First-principles data

IrSrBN [P4/nmm] was studied in HISS, where its D(E) averaged from about 0.4 eV below to about 0.4 eV above E_F equals 0.264 states/eV per atom.

Within PBEsol, In at the Ga position in GaZnSc2 [P4/mmm] (1 in 8) is found to have a substitution energy of 0.47 eV.